Computed values

With DFT-LDA, we obtain for CdHgMg$_4$S$_4$Se$_2$ [#6] (remark: doubtful: it includes the strain energy of another functional's geometry) a mixing energy relative to HgMg$_2$S$_2$Se and CdMg$_2$S$_2$Se in the R3m structure of 0.057 meV per atom.